fcc Rh Σ9 (114)[1-10] symmetrical tilt grain boundary containing Sn, substituting for Rh, 0.82 solute atoms per nm²
functional: r2SCAN
shortest Sn-Rh distance: 2.69 Å
Bader charge of the Sn solute: 0.85 e
expansion normal to the boundary, relative to the clean one: 0.04 Å